Calculated properties

Nb5Fe4Au in P4/mmm by DFT (r2SCAN) (remark: doubtful) => ΔEf 0.04 eV atom⁻¹
ordered Ti0.75Zr0.25S2 in #166 by rev-vdW-DF2 => ΔEf -1.50 eV atom⁻¹